DFT results

PdSe (palladium(II) selenide) (P63/mmc), uniaxially strained by -1% along [0001] / PBEsol / calculated energy band gap 0.00 eV; vs measured: unstrained PdSe (P42/m): band gap = 0.2 eV (thermal gap)